First-principles data

LaLuTaNbO$_{8}$ in P2 by TPSS (remark: doubtful: it includes the strain energy of another functional's geometry) => formation enthalpy -3.15 eV/atom
silver perrhenate scheelite by GGA-PBE (remark: doubtful) => formation enthalpy -1.29 eV/atom [measured: formation enthalpy = -176 kcal/mol (298 K)]
SnGeSi$_{2}$O$_{8}$ in Pm by GGA-PBE (remark: doubtful: it includes the strain energy of another functional's geometry) => formation enthalpy -1.96 eV/atom
alpha-beryllium oxide by PW91 (remark: doubtful: it includes the strain energy of another functional's geometry) => formation enthalpy -2.78 eV/atom [measured: formation enthalpy = -145 kcal/mol (298 K)]